crystal; case; functional; remark; harm. freq. [cm⁻¹]
SiO2(101) (α-cristobalite, 4.9 single silanols/nm²); gain peak (mostly the O-H stretch of OH bonded to Ir and Si) in the infrared difference spectrum (after less before, reacting groups only, field normal to the surface, 20 cm-1 line width) of the step O-H* + Ir(EtCp)(cod) → O-Ir(cod)* + EtCpH (cod = 1,5-cyclooctadiene), 1.6 nm² cell; r²SCAN+rVV10; "such values missed their lab check in r2SCAN+rVV10; the product may have lower forms"; 3739